{"formula": "ZnMgTe2", "sg": "No. 122", "case": "-1% biaxial strain in the (110) plane", "xc": "DFT (PBEsol)", "minimum optical phonon frequency ω_min at the Γ point (imaginary modes negative) [cm⁻¹]": 49.22}
{"formula": "In3NAs2", "sg": "No. 156", "case": "+2% biaxial strain in the (10-10) plane, other dimensions held", "xc": "DFT (PBEsol)", "minimum optical phonon frequency ω_min at the Γ point (imaginary modes negative) [cm⁻¹]": 38.18}
{"formula": "Nb3V2Cr", "sg": "Cmmm", "case": "+2.4% biaxial strain in the (001) plane", "xc": "r2SCAN meta-GGA", "minimum optical phonon frequency ω_min at the Γ point (imaginary modes negative) [cm⁻¹]": 116.6}
{"formula": "Cd2SnPbPAs3", "sg": "P1", "xc": "HSE06 hybrid DFT", "minimum optical phonon frequency ω_min at the Γ point (imaginary modes negative) [cm⁻¹]": 46.38}
{"formula": "MgAs2O6", "sg": "No. 162", "xc": "r2SCAN meta-GGA", "minimum optical phonon frequency ω_min at the Γ point (imaginary modes negative) [cm⁻¹]": 196.1}
{"formula": "orthorhombic LaGaO3", "sg": "Pnma", "case": "+1.5% biaxial strain in the (001) plane, other dimensions held", "xc": "DFT (PBEsol)", "minimum optical phonon frequency ω_min at the Γ point (imaginary modes negative) [cm⁻¹]": 80.87, "direction-averaged optical dielectric constant": 5.103, "static refractive index n(0) averaged over directions": 2.259}
{"formula": "beta-As2Te3", "sg": "No. 166", "case": "+0.8% biaxial strain in the (0001) plane", "xc": "r2SCAN+D3(BJ)", "minimum optical phonon frequency ω_min at the Γ point (imaginary modes negative) [cm⁻¹]": -35.50}
{"formula": "TaNbTiSi6", "sg": "P2", "xc": "PET-MAD-S 1.6 (machine-learned potential)", "minimum optical phonon frequency ω_min at the Γ point (imaginary modes negative) [cm⁻¹]": 149.5}
{"formula": "BiLi3S4", "sg": "No. 121", "xc": "PET-MAD-S 1.6 (machine-learned potential)", "minimum optical phonon frequency ω_min at the Γ point (imaginary modes negative) [cm⁻¹]": 95.58}
{"formula": "KAuH2", "sg": "Immm", "xc": "r2SCAN meta-GGA", "minimum optical phonon frequency ω_min at the Γ point (imaginary modes negative) [cm⁻¹]": -57.69, "direction-averaged optical dielectric constant": 4.686, "static refractive index n(0) averaged over directions": 2.165}
{"formula": "AlNi2Mg", "sg": "No. 123", "xc": "BEEF-vdW", "minimum optical phonon frequency ω_min at the Γ point (imaginary modes negative) [cm⁻¹]": 107.8}
{"formula": "HgZr2N", "sg": "No. 63", "xc": "r2SCAN meta-GGA", "minimum optical phonon frequency ω_min at the Γ point (imaginary modes negative) [cm⁻¹]": 49.54}
{"formula": "Sc5FeTe6", "sg": "P-31m", "xc": "DFT (PBEsol)", "minimum optical phonon frequency ω_min at the Γ point (imaginary modes negative) [cm⁻¹]": 32.69}
{"formula": "SnGeIn2S5", "sg": "No. 160", "xc": "r2SCAN+rVV10", "minimum optical phonon frequency ω_min at the Γ point (imaginary modes negative) [cm⁻¹]": 29.23}
{"formula": "EuC2", "sg": "No. 139", "case": "+1% biaxial strain in the (001) plane", "xc": "DFT (PBEsol)", "minimum optical phonon frequency ω_min at the Γ point (imaginary modes negative) [cm⁻¹]": 232.7}
{"formula": "HgCdZn2S3Se", "sg": "No. 38", "case": "+2.25% biaxial strain in the (100) plane", "xc": "PET-OMat-S (machine-learned potential)", "minimum optical phonon frequency ω_min at the Γ point (imaginary modes negative) [cm⁻¹]": 31.68}
{"formula": "AgPtMn", "sg": "No. 107", "xc": "DFT (PBEsol)", "minimum optical phonon frequency ω_min at the Γ point (imaginary modes negative) [cm⁻¹]": 132.2}
{"formula": "ZrNa2As2", "sg": "No. 164", "xc": "PET-OMat-S (machine-learned potential)", "minimum optical phonon frequency ω_min at the Γ point (imaginary modes negative) [cm⁻¹]": 93.02}
{"formula": "Rh5Ti", "sg": "No. 65", "case": "-1% uniaxial strain along [001]", "xc": "DFT (PBEsol)", "minimum optical phonon frequency ω_min at the Γ point (imaginary modes negative) [cm⁻¹]": 141.6}
{"formula": "LiZr5", "sg": "No. 123", "xc": "PET-MAD-S 1.6 (machine-learned potential)", "minimum optical phonon frequency ω_min at the Γ point (imaginary modes negative) [cm⁻¹]": 56.41}
{"formula": "AlGa3InSb5", "sg": "No. 160", "case": "+2% biaxial strain in the (0001) plane", "xc": "DFT (PBEsol)", "minimum optical phonon frequency ω_min at the Γ point (imaginary modes negative) [cm⁻¹]": 29.42}
{"formula": "Cu3SbS4", "sg": "No. 215", "case": "-2.4% uniaxial strain along [111]", "xc": "PET-OMat-S (machine-learned potential)", "minimum optical phonon frequency ω_min at the Γ point (imaginary modes negative) [cm⁻¹]": 65.97}
{"formula": "Ta2NbW3C3", "sg": "P3m1", "xc": "PET-OMat-S (machine-learned potential)", "minimum optical phonon frequency ω_min at the Γ point (imaginary modes negative) [cm⁻¹]": 48.42}
{"formula": "MgCN2", "sg": "No. 166", "case": "+2.25% shear strain between [11-20] and [1-100]", "xc": "r2SCAN meta-GGA", "minimum optical phonon frequency ω_min at the Γ point (imaginary modes negative) [cm⁻¹]": 255.5, "direction-averaged optical dielectric constant": 3.209, "static refractive index n(0) averaged over directions": 1.791}